Au2CaS2 (I41/amd, no. 141)
functional: HSE
high-frequency relative permittivity: 6.53
index of refraction: 2.56
birefringence δ: 0.039
reflectance R (hν < Eg): 0.191
electronic polarizability volume: 17.3 Å³ per formula unit

Sn3As4 (P-43m, no. 215)
functional: r2SCAN and r2SCAN+rVV10
high-frequency relative permittivity: 15.2
ionic permittivity: 2.09
index of refraction: 3.89
birefringence δ: 0.000
reflectance R (hν < Eg): 0.350
electronic polarizability volume: 38.0 Å³ per formula unit